{"formula": "N occupying the oxygen site in underdense a-InGaZnO4 (ρ = 5.53 g cm⁻³)", "case": "at an O site originally bonded to Ga at 1.85 Å, Zn at 1.87 Å, Zn at 1.97 Å", "xc": "DD-PBE0", "remark": "a learned potential made the glass; not checked against measurements, and a related check on crystals missed; a single hole may be bound too weakly; one site in one model", "(+1/0) defect level below the bottom of the conduction band [eV]": 1.44, "(0/-1) defect level below the bottom of the conduction band [eV]": 0.37, "(+1/0) defect level above the top of the valence band [eV]": 2.28, "(0/-1) defect level above the top of the valence band [eV]": 3.35}